First-principles data

[r2SCAN ΔSCF on r2SCAN+rVV10 geometries] pristine (101) facet of anatase TiO2, surface Ti atom (bonded to 5 O, and to N of the adsorbate; 0.7 Å below the adsorbate-free surface's top heavy atom; one of 2 alike) beside intact adsorbed SiH(NMe2)3, adsorption density 0.86 nm⁻² (remark: its lab check passed, but had no case like this; its calibration, in a metal, may not carry over; at best metastable, as a reacted form is lower; less sure, as electrons probably drifted into a level that the hole pulls down; less sure for a transition metal in a compound): binding energy Eb of the titanium 2p3/2 level with respect to the vacuum level of the surface without adsorbates (calibrated to one measured line) = 463.30 eV
[RPBE ΔSCF on r2SCAN+rVV10 geometries] bare TiN(100), surface Ti atom (bonded to H and 5 N; 0.1 Å above the adsorbate-free surface's top heavy atom; one of 2 alike) beside the adsorbed product of the step H2 → H* + H* (H2 dissociates at a bond to H), coverage 0.86 per nm² (remark: its lab check passed, but had no case like this; its calibration, in a metal, may not carry over; the product may have lower forms): Ti 2p3/2 core-level binding energy relative to EF (calibrated against one experimental peak) = 454.93 eV
[r2SCAN ΔSCF on r2SCAN+rVV10 geometries] bare TiSi2 (001) substrate (C54 phase), surface Ti atom (bonded to 8 Si, and to S of the adsorbate; 0.1 Å below the adsorbate-free surface's top heavy atom) beside reacted SOCl2 (split into S (on Si and Ti), O (on Si and Ti) and 2 × Cl (on Ti)), adsorption density 0.64 nm⁻² (remark: its lab check passed, but had no case like this; the thin slab distorts; the surface is metastable, as it has a lower form; its calibration, in a metal, may not carry over; other products may be lower): Ti 2p3/2 core-level binding energy relative to EF (calibrated against one experimental peak) = 453.81 eV